PET-OMAD-S (machine-learned potential) run on YIrZn (Cmcm) finished: formation enthalpy = -0.65 eV atom⁻¹
r2SCAN+rVV10 run on Zr-Au-Ag compound Zr2AuAg (Cmmm) finished: formation enthalpy = -0.27 eV atom⁻¹
r2SCAN-L run on Ba3Y (P4/mmm) (remark: doubtful: it includes the strain energy of another functional's geometry) finished: formation enthalpy = 0.18 eV atom⁻¹
hybrid DFT (HSE06) run on Sn4GeSi3 (R3m) finished: formation enthalpy = 0.21 eV atom⁻¹
DFT (r2SCAN) run on Ba-Ni-Cd compound Ba2NiCd (R3m) finished: formation enthalpy = -0.08 eV atom⁻¹
SCAN run on TiNbAu (P4/nmm) finished: formation enthalpy = -0.43 eV atom⁻¹
DFT (PBEsol) run on Zr3CN (R-3) finished: formation enthalpy = -1.14 eV atom⁻¹
DFT (PBEsol) run on SrCa2As2 (P-3m1) finished: formation enthalpy = -1.18 eV atom⁻¹
DFT-LDA run on rubidium yttrium silver sulfide (RbY2AgS4) (P-6m2) finished: formation enthalpy = -1.73 eV atom⁻¹
WC run on SrSnO3 (R-3) (remark: doubtful: it includes the strain energy of another functional's geometry) finished: formation enthalpy = -2.39 eV atom⁻¹
vdW-DF3-opt1 run on ordered Hf0.5Zr0.5STe (P-3m1) finished: formation enthalpy = -1.26 eV atom⁻¹
hybrid DFT (HSE06) run on Ti3WSi3Ge (Pm) (remark: doubtful: it includes the strain energy of another functional's geometry) finished: formation enthalpy = -0.36 eV atom⁻¹
DFT (PBEsol) run on hafnium monosilicide (Fm-3m) finished: formation enthalpy = -0.60 eV atom⁻¹ [expt.: HfSi (Pnma): formation enthalpy -0.737 eV/atom (298 K)]
TPSS run on Mg5Hg3S8 (P3m1) (remark: doubtful: it includes the strain energy of another functional's geometry) finished: formation enthalpy = -0.97 eV atom⁻¹
SOGGA run on CdCs2Cl2Br2 (I4/mmm) finished: formation enthalpy = -1.60 eV atom⁻¹
AM05 run on yttrium scandium gold germanide (YScAu2Ge2) (P3m1) finished: formation enthalpy = -0.82 eV atom⁻¹